We ran RPBE//rev-vdW-DF2 on the reaction Co(acac)3* → Co(acac)2* + acac* on Si-terminated CoSi2(111) precovered with 5.4 Cl per nm² (1.49 nm² cell, acac: acetylacetonate) (remark: the barrier may be far too high, as the path may not begin at the reactant's lowest pose; a lower path may have been missed; DFT didn't follow the whole path) and found that its apparent activation barrier, referenced to the gas-phase reactant is 2.38 eV.

We ran one-shot HSE06 on r2SCAN+rVV10 orbitals and geometries on free-standing wz-ZnO(10-10) (bulk space group P6_3mc, thickness of 6 cation layers) (dopants in the surface cation layer: 1 Mg for Zn in a bare 2×1 cell of 34 Å²) (remark: not checked against measurements; the k-mesh can miss a band edge) and found that its dopant-side surface ionization potential is 6.99 eV, its ionization energy I of the face farther from the dopants is 7.01 eV, its electron affinity of the surface near the dopants is 4.50 eV, its surface electron affinity on the side of the slab furthest from the dopant atoms is 4.51 eV and its computed energy gap (counting any surface states) is 2.50 eV.

When the hydrogen-tin pair (H<sub>i</sub>–Sn<sub>Ga</sub>) in GaN (spin state with total moment 1 μB for defect charge +1 and 0 μB for defect charge 0, metastable form of the defect at charge 0) is calculated with r2SCAN (remark: one charge is never the lowest (negative U)), the ΔQ (+1/0) is 2.09 amu^½ Å and the largest shift in atomic position between the relaxed +1 and 0 charge states is 0.28 Å.

When an O atom (bonded to 5 Zn; 3.34 Å from the defect) at interstitial H (charge +1; as a hydroxyl; nearest metals Zn at 2.3 Å, Zn at 2.4 Å, In at 2.5 Å, Zn at 2.5 Å and Zn at 2.6 Å) in amorphous In-Zn oxide (In:Zn = 1:2) is calculated with r2SCAN (remark: such values missed their lab check; a learned potential made the glass), the C_Q(¹⁷O) is 2.44 MHz and the EFG asymmetry parameter η is 0.72.

We ran rev-vdW-DF2 on the band of the symmetric stretch of H bonded to two B (the lower in wavenumber of 2 such; one mode per cell) at the reacting site after the step Si-H* + B2H6 → Si-B2H5* + H2 on Si(100)-(2×1), with one H on each dimer atom (1.2 nm² cell) (remark: not checked against measurements; the product may have lower forms) and found that its surface-normal component of the infrared intensity per cell is 0.1 km/mol.

When indium substituting for tantalum (In<sub>Ta</sub>) in trigonal Ta<sub>2</sub>N [P-31m] is calculated with r2SCAN, the In Bader charge is 0.39 e, the local magnetic moment on In is 0 μ_B, the defect relaxation volume is 4.2 Å^3, the closest In-N contact is 2.33 Å and the closest In-Ta contact is 2.92 Å.

We ran HISS on iron substituting for boron (Fe<sub>B</sub>) in c-BN (spin state with total moment 0 μB for defect charge +1 and 1 μB for defect charge 0, metastable form of the defect at charge 0) (remark: a lower electronic state was found; such barriers missed their lab check, and real ones can be far lower) and found that its classical activation energy for hole capture at charge 0, from the CC diagram is 0.95 eV and its E<sub>b</sub> (Marcus), hole capture, q = 0 is 0.82 eV.

We ran PBEsol on r2SCAN+rVV10 geometries on an orthorhombic (Pca2_1) Hf<sub>0.5</sub>Zr<sub>0.5</sub>O<sub>2</sub>(001) ferroelectric capacitor with O-terminated IrO<sub>2</sub>(100) electrodes at zero bias (8 cation planes thick, ordered alloy, rutile IrO2 strained to fit the film, abrupt single-domain model, polarization counted from cubic fluorite, with 1/2 O added and 1/2 H added for each outermost cation at its top interface) (remark: not checked against measurements; sensitive to spin) and found that its up-minus-down polarization difference in n-type SBH, averaged over both electrodes is 0.89 eV.

We ran detailed balance with unit sticking on RPBE//rev-vdW-DF2 on AlH(CH<sub>3</sub>)<sub>2</sub> adsorbed on the Al/Cu-terminated (101) surface of θ-CuAl<sub>2</sub> (remark: the same calculation in rev-vdW-DF2 missed its lab check on binding energies) and found that its base-10 logarithm of the desorption rate constant in s⁻¹ at 200 °C is 9.6, its base-10 logarithm of the desorption rate constant in s⁻¹ at 300 °C is 10.8 and its base-10 logarithm of the desorption rate constant in s⁻¹ at 400 °C is 11.7.

When the reaction C2H5* + H* → C2H6(g) (recombinative desorption) at a threefold atom at the trench's edge and the dimer atom that it bears (Ga-C2H5 and As-H) on β2 phase of the otherwise clean GaAs(001)-(2×4) surface (A = 2.55 nm² per surface cell) is calculated with transition-state theory on rev-vdW-DF2//r2SCAN+rVV10 (remark: r2SCAN+rVV10 missed its lab check on barriers; a higher saddle may lie on the way; the surface rearranged as it relaxed), the log₁₀ of the first-order rate constant for barrier crossing at 400 °C, in s⁻¹ is 1.8, the log₁₀ of the first-order rate constant for barrier crossing at 550 °C, in s⁻¹ is 3.8 and the log₁₀ of the first-order rate constant for barrier crossing at 700 °C, in s⁻¹ is 5.3.

We ran r2SCAN+rVV10 on a gain peak (mostly the O-H stretch of weakly hydrogen-bonded OH bonded to Hf and Si) in the infrared difference spectrum (after less before, reacting groups only, field normal to the surface, 20 cm-1 line width) of the step Ga-O-H* + HfCl4 → Ga-O-HfCl3* + HCl (earlier: GaMe3 binds at O-H and loses Me as CH4, then H2O replaces the grafted group's Me with OH, releasing CH4 (twice)) on alpha-cristobalite SiO<sub>2</sub> (101) surface carrying 4.9 × 10¹⁴ single silanols/cm² (in-plane cell area of 1.6 nm²) (remark: such values missed their lab check in r2SCAN+rVV10; the product may have lower forms) and found that its harmonic vibrational frequency is 3526 cm^-1.

When C on Si's site next to O on C's site in 4H-SiC [P63mc] (4H polytype, charge +1, spin 1/2, on the hexagonal site of C and the quasi-cubic site of Si, about Cs symmetry, nucleus: Si with 4 C at 1.88 to 1.91 Å, 2.68 Å from the atom with the most spin) is calculated with DD-PBE0 on HSE06 geometries, the spin density integrated over the atom's Voronoi cell is 0.036 electrons.

When the hydrogen-boron pair (H<sub>i</sub>–B<sub>Be</sub>) in bromellite (BeO) (charge 0, atom: O with 1 B at 1.52 Å and 3 Be at 1.67 to 1.73 Å, 1.5 Å from the defect) is calculated with r2SCAN, the O Bader charge q (ground state) is -1.68 e and the shift in the QTAIM atomic charge of O from its value in the defect-free crystal is 0.04 e.

We ran RPBE on diffusion of W along the fcc Rh Σ5 (210)[001] symmetric tilt GB (remark: the same calculation in r2SCAN missed its lab check) and found that its energy of W in the substitutional position above its ground-state configuration there is 0.00 eV, its energy of the W–vacancy pair on the Rh lattice sites above the W ground-state configuration there is 0.95 eV and its energy of interstitial or interstitialcy W above the most favourable W configuration there is 1.05 eV.

When Cl-doped HfS<sub>2</sub> (P3̅m1), 2.08% Cl_S, 6.2×10²⁰ cm⁻³ (bulk layered material, ordered neutral dopants, lattice constants fixed at pristine r2SCAN+rVV10 values, SOC neglected) is calculated with TASK on r2SCAN+rVV10 geometries (remark: not checked against measurements), the Fermi level position above the conduction band edge of the undoped host in the rigid-band approximation (RBA) at the same electron count is 0.112 eV and the rigid-band DOS at E<sub>F</sub> of the host at the same n-type carrier concentration is 9.5e+21 per eV per cm³.

When the reaction 1/2 H2(g) → H(surface) on pristine bixbyite-type In<sub>2</sub>O<sub>3</sub>(111) after adsorption of 6.8 H/nm² (surface area of 1.78 nm² per cell) is calculated with RPBE//r2SCAN+rVV10 (remark: not checked against measurements; a rebuilt layer, which a real surface needn't reach; electrons probably enter the slab's conduction band, so it's sensitive to the cell and method), the cumulative average reaction energy up to this coverage, starting from zero is -0.30 eV and the mean reaction energy between 4.5 nm⁻² and this coverage is -0.42 eV.